Calculated properties

gaseous SnCl3(OH) (name: trichloro(hydroxo)tin) was studied in ωB97X-D3(BJ), where its largest Cl-Sn-O angle equals 110 degrees.